First-principles data

[LAK on r2SCAN geometries] indium zinc oxide (amorphous, 5 In per 1 Zn), O atom (neighbours Zn at 1.97 Å (which has 4 O), In at 2.15 Å (5 O), In at 2.19 Å (5 O), In at 2.34 Å (6 O); 2.63 Å from the defect) at an O vacancy holding two H (charge +1; as two H on metals; the missing O was bonded to 4 In and 1 Zn; nearest metals Zn at 1.9 Å, In at 2.4 Å, In at 2.6 Å, In at 2.8 Å and In at 2.8 Å) (remark: a learned potential made the glass; the structure isn't a minimum in HSE06; this form is never the stable one in HSE06): one-third of the trace of the ¹⁷O hyperfine tensor = -18.4 MHz, ¹⁷O HFC tensor principal value of least magnitude = -8.1 MHz, principal ¹⁷O HFCC (middle in magnitude) = -8.3 MHz, ¹⁷O hyperfine principal value (largest in magnitude) = -38.7 MHz
[transition-state theory on ωB97M-V//r2SCAN+rVV10] amorphous SiO2 with 4.1 OH per nm², reaction WF6 → WF5* + F* at a full inhibitor layer of (dimethylamino)trimethylsilane (bound by SiMe3(NMe2) + H* → SiC3H9* + C2H7N; 2.8 per nm²), 1.45 nm² cell, gas at 10 Pa (remark: not checked against measurements; from a constrained structure, not a true saddle; includes a rearrangement of the surface; one patch of a glass that a learned potential made; the slab has a lower form; with estimated vibrations): log10(k/s⁻¹) from the adsorbed state at 400 °C = 4.9
[a collision-limit estimate on PBE0-D3(BJ)] gas-phase reaction PtCl → Pt + Cl (remark: not checked against measurements; spin-orbit coupling is treated only roughly; a ground state's spin is unsure): log10 of the upper limit to the high-pressure-limit rate constant (s⁻¹) at 200 °C = -17.4, log10 of the upper limit to the high-pressure-limit rate constant (s⁻¹) at 300 °C = -11.8, log10 of the upper limit to the high-pressure-limit rate constant (s⁻¹) at 400 °C = -7.8
[rev-vdW-DF2] B adatom on the Al-terminated (110) surface of Al3Ti (remark: the surface itself rearranges): d_min(B–Al), adsorbate B to surface Al = 2.05 angstrom, d_min(B–Ti), adsorbate B to surface Ti = 2.09 angstrom
[r2SCAN+rVV10] ZnMe2 adsorbed on amorphous HfO2 with 6.7 OH per nm², adsorbed as the whole molecule, 0.84 per square nanometre (remark: one small patch, and a learned potential made the glass): net atoms-in-molecules (Bader) charge on the adsorbate = -0.05 e, vacuum level shift ΔE_vac due to adsorption = 0.38 eV
[a collision-limit estimate on PBE0-D3(BJ)] gas-phase reaction [Ga(OH)3]2 → 2 Ga(OH)3 (remark: not checked against measurements): log10 of the upper limit to the high-pressure-limit rate constant (s⁻¹) at 200 °C = -1.3, log10 of the upper limit to the high-pressure-limit rate constant (s⁻¹) at 300 °C = 2.0, log10 of the upper limit to the high-pressure-limit rate constant (s⁻¹) at 400 °C = 4.4
[r2SCAN] wurtzite AlN (P63mc), Hf migration by the vacancy mechanism, path: the lowest for long-range travel, on Al's site, paired with a vacancy of Al, charge -2 (remark: a rival form or path lies close; not checked against measurements): pressure derivative of the migration barrier, dE_m/dP = 3.3 Å^3, strain derivative of the migration barrier for biaxial strain in the (001) plane (tensile positive) = 78 meV/%, (∂E_m/∂ε)_min over orientations, uniaxial stress along [100], tension positive = 4 meV/%, max. dE_m/dε over orientations (uniaxial stress ∥ [100], tensile ε > 0) = 46 meV/%
[PBEsol ΔSCF on r2SCAN+rVV10 geometries] amorphous Al2O3 with 7.2 OH per nm², C atom (in C2H4O; bonded to H, O and C, and to O of the surface) of reacted MeCHO (bonded to the surface, from which H2O came loose), coverage 0.90 per nm² (remark: not checked against measurements; one small patch, and a learned potential made the glass; the surface is metastable, as it has a lower form; other products may be lower): core-level C 1s binding-energy shift (relative to C bonded to H, O and C in gaseous MeCHO) = -1.36 eV
[PBE0-D3(BJ)//ωB97X-D3(BJ)] gas-phase dissociative electron attachment e⁻ + WF5(NEtMe) → WF4(NEtMe)⁻ + F (remark: not checked against measurements): thermochemical threshold E_th(0 K) = 3.08 eV
[HSE06 on r2SCAN geometries] a-InGaZnO4 (low density, 5.53 g/cc), O atom (bonded to 1 In, 1 Ga and 2 Zn at 1.89 to 2.17 Å), melt-quench model no. 3, without defects (remark: such values missed their lab check; a learned potential made the glass): C_Q (e²qQ/h) of ¹⁷O = 2.62 MHz
[LAK] H interstitial in a stack of monoclinic ZrO2(010) between two TiN(001) electrodes with 5.5 more O per nm², separation of 2.0 Å from the electrode's top atomic plane facing interface 1, areal concentration 9.2×10¹³ cm⁻² (remark: one site in one model): defect-induced gain in Bader electrons of the electrode = 0.38, net Bader charge of the H atom = 0.59 e
[transition-state theory on r2SCAN+rVV10] TiN(111) + 1 ML O (next-layer N sites) + 1/3 ML H (on O), reaction O-H* + MoO2Br2 → O-MoOBr2(OH)*, at a gas pressure of 10 Pa, in a 0.93 nm² simulation cell (remark: this method missed its lab check on sticking probabilities; crowded by its periodic images; the adsorbed molecule is an ion; the product can fall back, so it assumes a further step that takes 1 s): log₁₀ of the net reaction rate per surface site (s⁻¹) at 150 °C, side reactions ignored = 2.1, log₁₀ of the net reaction rate per surface site (s⁻¹) at 250 °C, side reactions ignored = 0.3, log₁₀ of the net reaction rate per surface site (s⁻¹) at 350 °C, side reactions ignored = -2.0, log₁₀ of the net reaction rate per surface site (s⁻¹) at 450 °C, side reactions ignored = -3.6
[r2SCAN+rVV10//rev-vdW-DF2] CCCCC adsorbed on Al/Ni-terminated NiAl(110) (remark: the same calculation in rev-vdW-DF2 missed its lab check): formation energy relative to CH4(g) and H2(g) = 10.42 eV
[HSE06 ΔSCF on r2SCAN+rVV10 geometries] pristine β-Si3N4(0001), surface Si atom (bonded to 3 N, and to O of the adsorbate; 0.2 Å below the adsorbate-free surface's top heavy atom) beside intact adsorbed O2, surface coverage 0.67 nm⁻² (remark: its lab check passed, but had no case like this; the surface is metastable, as it has a lower form; at best metastable, as a reacted form is lower): Si 2p3/2 binding energy (referenced to the vacuum level of the adsorbate-free surface, calibrated to one measured line) = 106.56 eV, Si 2p3/2 binding energy shift relative to the substrate peak = -0.25 eV
[optB88-vdW//rev-vdW-DF2] adsorbed CH3O on the Si-terminated (011) facet of IrSi (axes chosen so that b < a < c) (remark: the same calculation in rev-vdW-DF2 missed its lab check): E_form (ref. CH4(g), H2O(g), H2(g)) = -0.31 eV
[HSE06 (relaxed in HSE06)] Cl_O in amorphous Ga-Zn oxide (Ga:Zn = 1:5), on a fourfold-coordinated O site with Zn neighbors at 1.82, 2.05, 2.12 and 2.18 Å in the defect-free host (remark: a learned potential made the glass; not checked against measurements; one site in one model): incorporation energy of ½Cl2 into the O vacancy (initial charge 0, final charge +1, Fermi energy at the CBM, negative if exothermic) = -1.87 eV, incorporation energy of ½Cl2 into the O vacancy (initial charge +2, final charge +1, Fermi energy at the CBM, negative if exothermic) = -2.41 eV
[PBE0-D3(BJ)//ωB97X-D3(BJ)] the gas-phase dissociative ionization e⁻ + CF3CF2CHF2 → CHF2CFCF3⁺ + F + 2 e⁻, parent molecule: 1,1,1,2,2,3,3-heptafluoropropane: thermochemical threshold E_th(0 K) = 14.56 eV
[ωB97X-D3(BJ)] gaseous PdF3, name: palladium trifluoride: Hirshfeld charge of the palladium atom = 0.96 e, lowest net atomic charge on F from Hirshfeld population analysis = -0.32 e, most positive F net atomic charge by Hirshfeld partitioning = -0.31 e, spin population (Hirshfeld) of the palladium atom = 0.68, lowest integrated spin density on a single F atom (Hirshfeld partitioning) = -0.01, maximum Hirshfeld spin population on a single F atom = 0.17
[LAK on r2SCAN geometries] In-Ga-Zn oxide (amorphous, 1:2:1 metal atomic ratio), Ga atom (with a share of the trapped electrons; neighbours O at 1.85, 1.92 and 1.97 Å; nearest metal Zn at 2.44 Å; 1.44 Å from the defect) at an O vacancy holding one H (charge -1; as H on metal; the missing O was bonded to 3 Ga; nearest metals Ga at 1.4 Å, Zn at 2.0 Å, Ga at 2.3 Å, Zn at 3.0 Å and Ga at 3.2 Å) (remark: such values missed their lab check; a learned potential made the glass; metals trap two of the electrons, and in HSE06 such forms are almost never as stable as charge +1): ⁷¹Ga quadrupole coupling constant (C_Q) = -31.2 MHz, quadrupolar asymmetry = 0.29
[r2SCAN] wurtzite-phase Al0.67Sc0.33N in which phosphorus occupies 4.17% of the anion positions, zero pressure, one Al32Sc16P2N46 SQS, single-domain state (remark: not checked against measurements): piezoelectric stress coefficient e33 = 2.05 C/m², piezoelectric stress coefficient e31 = -0.60 C/m², piezoelectric stress coefficient e15 = -0.23 C/m², e31,eff of a substrate-clamped thin film = -1.64 C/m²
[HSE06 on r2SCAN geometries] amorphous In-Ga oxide (In:Ga = 1:2), H atom (neighbours In at 2.05 Å (which has 6 O), In at 2.19 Å (5 O); nearest O at 1.81 and 2.40 Å) at an O vacancy holding two H (charge +1; as two H on metals; the missing O was bonded to 1 In and 2 Ga; nearest metals Ga at 1.8 Å, In at 2.4 Å, In at 3.1 Å, Ga at 3.3 Å and Ga at 3.4 Å) (remark: a learned potential made the glass; this form is never the stable one in HSE06): ¹H a_iso = 757 MHz, weakest principal hyperfine coupling to the hydrogen-1 nucleus = 752 MHz, intermediate-magnitude principal value of the ¹H hyperfine tensor = 757 MHz, ¹H HFCC (largest-magnitude principal component) = 762 MHz
[r2SCAN] indium zinc oxide (amorphous, 1 In per 3 Zn), O atom (bonded to 4 Zn; 3.26 Å from the defect) at an O vacancy (charge 0; the missing O was bonded to 1 In and 3 Zn; nearest metals Zn at 1.8 Å, Zn at 1.8 Å, Zn at 1.8 Å, In at 2.2 Å and Zn at 3.1 Å) (remark: not checked against measurements; a learned potential made the glass; includes a lasting rearrangement of the glass; with the core hole its sign may differ): O 1s binding energy shift in the initial-state approximation, relative to the O mean in the pristine film = -0.08 eV, initial-state ΔBE(O 1s) vs. the same atom without the defect = -0.03 eV
[HSE06 ΔSCF] a-La2O3/a-HfO2 stack, Hf atom (bonded to 6 O at 2.02 to 2.35 Å; 5.0 Å into the amorphous HfO2 from the interface) in a stack (remark: atoms' shifts narrowly missed their lab check; one small model of the interface; the frozen core made Hf's shifts 21% too large in test molecules): Hf 4f core-electron binding energy shift (ΔCEBE), with the a-HfO2 interior average set to zero = -0.28 eV
[r2SCAN+rVV10//rev-vdW-DF2] surface-bound CH3CH on silicon-terminated NiSi2(111) (remark: the same calculation in rev-vdW-DF2 missed its lab check): formation energy relative to CH4(g) and H2(g) = 1.83 eV
[ωB97M-V/C-PCM//B3LYP-D4 with no outer waters] complexation equilibrium [Ni(H2O)6]²⁺ + H3SiO4⁻ ⇌ [Ni(H3SiO4)(H2O)5]⁺ + H2O in water, ligand, in any protonation state: silicate (remark: the same calculation in ωB97M-V/SMD missed its lab check): log K for binding at 25 °C = 16.6
[LAK on r2SCAN geometries] In-Ga-Zn oxide (amorphous, 1:3:6 metal atomic ratio), Zn atom (bonded to 4 O; 3.34 Å from the defect) at an O vacancy holding one H (charge +1; as H on metal; the missing O was bonded to 1 In, 2 Ga and 1 Zn; nearest metals Ga at 1.8 Å, Zn at 1.9 Å, In at 2.6 Å, Ga at 2.9 Å and Ga at 3.3 Å) (remark: such values missed their lab check; a learned potential made the glass; includes a lasting rearrangement of the glass): ⁶⁷Zn NQCC (C_Q) = 35.7 MHz
[CCSD(T)//ωB97X-D3(BJ)] gas-phase ion-pair formation e⁻ + SnH3(SMe) → SnH3⁺ + SMe⁻ + e⁻ (remark: not checked against measurements): thermochemical threshold E_th(0 K) = 8.73 eV
[ωB97M-V/SMD//B3LYP-D4] HF2⁻ attack on GeH2(SiH3)–H (molecular model of SiGe) in water with rupture of the Ge–H bond, adduct-free direct pathway, 1 M etchant, 3 added explicit waters (remark: this method missed its lab check; ωB97M-V's barriers for Ge and SiGe are far above those from measured etch rates): effective activation Gibbs energy at 25 °C (maximum rise above the lowest preceding minimum, reactants included) = 129.6 kJ mol⁻¹, log10 of the reaction rate per bond in 1/s from the Eyring equation at 25 °C with 1 M etchant = -9.9, log10 k_Eyring (second order, per bond, k in L mol⁻¹ s⁻¹, dilute limit, 25 °C) = -9.9
[r2SCAN+rVV10//rev-vdW-DF2] (CH3)3CN/t-WSi2(112), Si-terminated surface, lateral cell area: 1.66 nm² (remark: not checked against measurements; lies above a mixture of thinner and denser layers in rev-vdW-DF2): average formation energy ΔE_form per adsorbed species at 3.0 adsorbates/nm², with gaseous CH4, NH3 and H2 as references = 2.42 eV
[RPBE on rescaled r2SCAN geometries] one fluorine atom introduced into the amorphous WN structure, not ZPE-corrected, mean across cells (remark: not checked against measurements; a cell of the glass isn't fully settled; a learned potential made the glass): E_sol (most stable site, per atom, vs. F2 gas) = -2.10 eV
[r2SCAN-D4/SMD//B3LYP-D4 with no outer waters] aqueous-phase ligand substitution [Pb(H2O)6]²⁺ + SO4²⁻ → [Pb(SO4)(H2O)3] + 3 H2O, ligand, in any protonation state: sulfate (remark: the same calculation in ωB97M-V/SMD missed its lab check; the method's mean absolute error on like measurements is 8.8 log units): log K for binding at 25 °C = 12.2
[ωB97X-D3(BJ)] the gas-phase reaction Hf(CH3O)(MeCp)2(CH3) + SiH3OH → Hf(OSiH3)(MeCp)2(CH3) + CH3OH, second reactant: a molecular model of a lone silanol, in its smallest model; surface modeled: silica: entropy of activation at 298 K and 1 bar (singlet pathway, from separated reactants) = -190.8 J/(mol K), ZPE contribution to ΔH‡ relative to the separated reactants on the singlet surface = 0.1 kJ mol⁻¹